Computed values

Calculations on AlHI<sub>2</sub>* → AlHI* + I* on Mo(110) with harmonic transition-state theory on optB88-vdW//rev-vdW-DF2 (remark: the same calculation in rev-vdW-DF2 missed its lab check on barriers; an adsorbate has partly split) yield a log10 of the backward rate constant in site⁻¹ s⁻¹ at 300 °C and unit coverages of 9.4.